{"compound": "Ti(OMe)4 adsorbed on Ir(111), with a quarter layer of O in fcc hollows (2×2)", "system": "not dissociated, surface concentration 0.98E14 cm-2", "method": "r²SCAN+rVV10", "remark": "a bond of the surface opens", "E_def,surf [eV]": 2.27, "adsorbate preparation energy [eV]": 2.84, "interaction energy of the deformed adsorbate and surface [eV]": -7.84, "non-local dispersion part of the adsorption energy [eV]": -1.06}
{"compound": "bare TiN(100) compared with a-Si3N4 terminated by 4.3 NH2 and 4.3 NH groups per nm²", "system": "initial uptake of bis(ethylcyclopentadienyl)ruthenium after the inhibitor bis(dimethylamino)dimethylsilane (100 Pa; a full layer wherever it stays), under 10 Pa of precursor", "method": "transition-state theory on r²SCAN+rVV10 (no better than guessing on published processes)", "remark": "this method missed its lab check on sticking probabilities; first steps on ideal surfaces, not a film's selectivity; one patch of a glass that a learned potential made; the limits are for a further step that takes 1 s or no time; the slab has a lower form; this approach missed its lab check on selectivity; uptake on Si3N4 is rough; uptake on TiN(100) is rough", "lower limit of log10 of the uptake rate on TiN(100) over that on Si3N4 at 350 °C": 11.4, "upper limit of lg(R_TiN(100)/R_Si3N4) at T = 350 °C": 15.0}
{"compound": "a-Ga2O3", "system": "O atom (bonded to 3 Ga at 1.86 to 2.00 Å), sample 1, generated by quenching, no defect introduced", "method": "r²SCAN", "remark": "such values missed their lab check; a learned potential made the glass", "¹⁷O quadrupolar coupling constant C_Q [MHz]": 6.34, "EFG tensor asymmetry": 0.31}
{"compound": "a-Si3N4 with 4.3 NH2/nm² and 4.3 NH/nm²", "system": "reaction N-H* + HfCp2Cl2 → N-Hf(C5H5)2Cl* + HCl (HfCp2Cl2 = dichlorobis(cyclopentadienyl)hafnium) at a full inhibitor layer of acetylacetone (enol) (bound by Hacac + NH2* → C5H7O2* + NH3; 3.4 per nm²), less one molecule per cell,, A = 1.16 nm², P = 10 Pa", "method": "transition-state theory on HSE06-D3(BJ)//r²SCAN+rVV10", "remark": "not checked against measurements; from a constrained structure, not a true saddle; its edge-sharing tetrahedra may be unusually reactive; one patch of a glass that a learned potential made; the products lie above the transition state; the slab has a lower form; with estimated vibrations", "log10 of the net turnover frequency in s⁻¹ at 150 °C, neglecting competing reactions": -24.3, "log10 of the net turnover frequency in s⁻¹ at 250 °C, neglecting competing reactions": -19.9, "log10 of the net turnover frequency in s⁻¹ at 350 °C, neglecting competing reactions": -17.1}